DFT results

Li2Ba2BiSb (space group No. 74) was studied in HSE06, where its ΔE_mix vs. P4/nmm LiBaBi and P4/nmm LiBaSb equals 1.315 meV atom⁻¹.